Q: What does DFT (r2SCAN) give for a neutral Ti vacancy (site 2 of 3) in Ti3CuAl8 [Imm2] (24-atom cell)?
A: The average outward breathing displacement of the defect's nearest neighbours is -0.007 Å and the greatest distance moved by any host atom is 0.067 Å.

Q: What does DFT-PBEsol give for a neutral Ag antisite on the Mg site (next to 4 Ag, 8 Ca and 2 Mg) in Ca$_3$Mg$_2$Ag [C2/m] (36-atom simulation cell)?
A: The electronic density of states near the Fermi level (within about 0.4 eV) is 0.774 states/eV per atom.

Task: estimate the DFT (r2SCAN) result for Au$_4$Ag$_2$Cd$_2$Sn [C2/m].
Answer: E$_f$ -0.09 eV/atom

Task: estimate the DFT-PBEsol result for the (100) surface of Zr2TiGa2 [P4/mbm] (10.5 Å film).
Answer: surface energy γ 2.27 J/m²

Task: estimate the LAK result for a MgLa$_2$O$_4$(1 1 0) slab [Cmce] (7.5 Å thin film) (remark: doubtful: it includes the strain energy of another functional's geometry).
Answer: surface energy γ 1.44 J/m²

Q: What does DFT (r2SCAN) give for a CuIn$_2$PSe$_2$(1 0 0) slab [I-4m2] (6.2 Å thin film)?
A: The average nearest-neighbor distance is 2.467 Å, the distance between the top and bottom atomic planes of the slab is 4.593 Å and the shortest interatomic distance d$_{min}$ is 2.387 Å.

Q: What does SevenNet-0 (machine-learned potential) give for SrSn$_5$Te$_6$ [C2/m]?
A: The E$_f$ is -0.53 eV/atom.

Q: What does HSE06+D3 give for a 2D slab of ScBiSb$_2$Se$_6$ [Cm] (2 layers thick)?
A: The cleavage energy E$_{cl}$ is 0.25 J/m².

Q: What does rev-vdW-DF2 give for rutile RuO$_2$?
A: The electronic density of states near the Fermi level (within about 0.4 eV) is 0.680 states/eV per atom.

Task: estimate the MVS result for an Al$_2$PAs(11-20) slab [P-6m2] (9.1 Å thin film).
Answer: electron affinity χ 4.08 eV

Q: What does DFT (LDA) give for a B atom occupying a C lattice site in Si$_7$C [I-42m] (1 of 8 replaced)?
A: The computed largest energy gap near the Fermi level is 0.262 eV and the computed electronic gap between occupied and empty levels is 0.000 eV.

Q: What does HISS give for Zr$_2$Se [P6$_3$/mmc]?
A: The computed bandgap energy is 0.00 eV.